Computed values

According to G0W0@ωB97X-D3(BJ)//ωB97X-D3(BJ), gaseous HCl (name: hydrogen chloride) has an electron binding energy of occupied level 1, numbered downward from the highest with degenerate levels taken together of 12.7 eV and an electron binding energy of occupied level 2, numbered downward from the highest with degenerate levels taken together of 16.7 eV.

According to LAK on r²SCAN geometries, an In atom (neighbours O at 2.16, 2.18, 2.20, 2.20, 2.22 and 2.30 Å; nearest metal In at 3.18 Å; 5.02 Å from the defect) at an O vacancy with one H 3.6 Å away (charge 0; as H on metal; the missing O was bonded to 3 In and 1 Ga; the metals nearest to the vacant site are Zn at 1.7 Å, Ga at 1.8 Å, In at 2.5 Å, Zn at 2.9 Å and Zn at 3.5 Å) in amorphous In-Ga-Zn oxide (In:Ga:Zn = 3:1:2) (remark: a learned potential made the glass; this form is never the stable one in HSE06) has a spin-up minus spin-down s-electron count in the atomic PAW sphere of 0.006 electrons, an atomic p spin population (PAW sphere) of 0.004 electrons and a d spin density integrated over the atom's PAW sphere of 0.001 electrons.

According to RPBE ΔSCF on r²SCAN+rVV10 geometries, a surface Ta atom (bonded to 3 N, and to N of the adsorbate; 0.1 Å above the adsorbate-free surface's top heavy atom) beside reacted SiMe2(NMe2)2 (split into C4H12NSi (on Ta) and C2H6N (on Ta)) on bare θ-TaN(0001), ending in Ta (adsorbate coverage of 1.12 per nm²) (remark: its lab check passed, but had no case like this; the surface is metastable, as it has a lower form; other products may be lower) has a Ta 4f7/2 BE shift from the substrate signal of -0.68 eV.

At the r²SCAN with a full core hole level, an O atom (neighbours In at 2.12 Å (which has 6 O), In at 2.24 Å (6 O), In at 2.24 Å (6 O), Zn at 2.48 Å (5 O)) in amorphous oxide with a metal composition of In:Ga:Zn = 5:1:3 (melt-quench model no. 6, without defects, 1 eV smearing, energy calibration from the experimental ZnO peak position) (remark: such values missed their lab check; a learned potential made the glass) shows an O K-edge absorption threshold (taken at a cross-section of 0.25 Mb) of 531.22 eV, an O K-edge XAS centroid (528–548 eV) of 537.90 eV, an oxygen K-edge absorption peak energy (1st of 4 peaks) of 532.9 eV, an O K-edge XAS peak position (peak 2 of 4) of 537.0 eV, an O K-edge absorption peak energy (3rd of 4 peaks) of 538.9 eV and a 4th peak energy in O K-XANES (of 4 peaks) of 544.0 eV.

According to r²SCAN, Mg at the Σ9 (114)[1-10] symmetric tilt grain boundary in fcc Ir (substituting for Ir 0.9 Å from the boundary plane, one solute atom per 1.25 nm²) (remark: this method missed its lab check) has a segregation energy from substitutional solution in bulk iridium (negative when the solute is bound) of -0.50 eV.

According to r²SCAN+rVV10//rev-vdW-DF2, the reaction Al(CH3)2Cl* → Al(CH3)2* + Cl* on Al-terminated RuAl(100) precovered with 2.5 Me-amd per nm² (1.61 nm² cell, Me-amd: N,N'-dimethylacetamidinate) (remark: the same calculation in rev-vdW-DF2 missed its lab check on clean surfaces' barriers; the saddle has no imaginary mode on a rigid slab; the layer rearranges into a higher form than its reference, and a lower one may exist; any barrier to entering the layer is left out) has an apparent activation barrier, referenced to the gas-phase reactant of -1.18 eV.

At the r²SCAN on HSE06 geometries level, the Y-Si pair (Y_La–Si_La) in hexagonal lanthanum oxide (P3̄m1) (charge 0, spin 1/2, about Cs symmetry, nucleus: Y with 7 O at 2.19 to 2.96 Å and 1 Si at 3.19 Å, part of the defect and with the most spin) (remark: this charge is never the stable one; the isotropic part lacks core polarization) shows an A_iso(⁸⁹Y) of -12.8 MHz and a ⁸⁹Y uniaxial hyperfine constant (A∥ − a_iso)/2 of -0.87 MHz.

According to r²SCAN on HSE06 geometries, the vacancy-Sc pair (V_O–Sc_Hf) in HZO (Pc) (polar orthorhombic phase, Hf and Zr in alternate (001) planes, charge 0, spin 1/2, on the O site with 2 Hf and 1 Zr at a mean 2.11 Å, about C1 symmetry, nucleus: Zr with 7 O at 2.04 to 2.28 Å, 3.54 Å from the atom with the most spin) (remark: the isotropic part lacks core polarization; in a test radical the isotropic part was over 25% off the all-electron value) has a b(⁹¹Zr) (axial hf coupling, A∥ = a + 2b) of -0.55 MHz.

At the HSE level, the O-Al pair (Oᵢ–Al_Si) in silicon-I (spin-polarized, total moment 1 μB at charge state 0 and 0 μB at charge state -1) (remark: one charge is never the lowest (negative U)) shows an acceptor ionization energy (−1/0) of 0.20 eV and a (−1/0) acceptor level below the conduction band of 0.94 eV.

At the HSE level, Ga on Mg's site next to a vacancy of Mg in MgO (Fm-3m) (charge +2, spin 3/2, about C2v symmetry, nucleus: Mg with 6 O at 2.00 to 2.23 Å, 2.23 Å from the atom with the most spin, mean of 2 alike) (remark: the isotropic part lacks core polarization) shows a ²⁵Mg principal hyperfine coupling constant of smallest magnitude of 1.32 MHz, an intermediate-magnitude principal value of the ²⁵Mg hyperfine tensor of 2.14 MHz and a largest-magnitude ²⁵Mg A-tensor eigenvalue of 2.14 MHz.

According to DD-r²SCAN, Mn on the Ti site (Mn_Ti) in antiferrodistortive strontium titanate (spin-polarized, total moment 4 μB at charge state -1 and 5 μB at charge state -2) (remark: depends on the cell's size; may include a distortion of the host itself) has a mass-weighted atomic displacement between the relaxed -1 and -2 charge states of 2.84 amu^½ Å and a largest shift in atomic position between the relaxed -1 and -2 charge states of 0.23 Å.

At the PBEsol on HSE06 geometries level, the Si-Si pair (Si_As–Si_As) in ZB gallium arsenide (charge -1, spin 1/2, about C2v symmetry, nucleus: As with 4 Ga at 2.45 to 2.46 Å, 8.05 Å from the atom with the most spin, mean of 2 alike) (remark: probably depends on the cell's size) shows an arsenic-75 quadrupolar coupling constant C_Q of 6.47 MHz and a Voronoi spin population of the atom of 0.019 electrons.